{"compound": "gas-phase dissociative electron attachment e⁻ + SiH2Et → SiH2 + C2H5⁻", "method": "CCSD(T)//ωB97X-D3(BJ)", "remark": "not checked against measurements", "thermochemical threshold Eth(0 K) [eV]": 2.79}
{"compound": "gas-phase dissociative electron attachment e⁻ + Zn(NHtBu)2 → Zn(NHtBu) + NHtBu⁻", "method": "PBE0-D3(BJ)//ωB97X-D3(BJ)", "remark": "not checked against measurements", "thermochemical threshold Eth(0 K) [eV]": 2.65}